DFT results

Crystal & Symmetry & Method & K2Te–K2Se mixing energy (Fm-3m endmembers as reference) [meV per atom] \\
\hline
ordered K2Te0.5Se0.5 & No. 123 & DFT (r2SCAN) & 8.542 \\